DFT results

formula & space group & theory & isochoric specific heat at 298 K [J/(g K)] \\
\hline
CoMnAlO4 & P4_122, #91 & r2SCAN+U & 0.618 \\
C3H4KN7O & P2_1, #4 & r2SCAN+rVV10 & 0.915 \\
Y3AlVS7 & P6_3, #173 & DFT-r2SCAN & 0.470 \\
CaScS2F & P4/nmm, #129 & DFT-r2SCAN & 0.664 \\